BLYP gives TaNb2W4Cu (R-3m) an electronic DOS in a window of about ±0.2 eV centered on the Fermi energy of 0.560 states/eV per atom.
r2SCAN meta-GGA predicts that tetragonal Ba₂LiO₆Pt (P4/mmm) (67% unlike-species pairs, P4/mmm ordering) has an average volume per atom of 13.4 Å³ per atom.
LAK predicts that cubic SnTa (F4̄3m) has a formation enthalpy of 1.61 eV per atom.
GGA-PBEsol predicts that triclinic HLi₂PSe₄ (P1) has an average volume per atom of 20.8 Å³ per atom.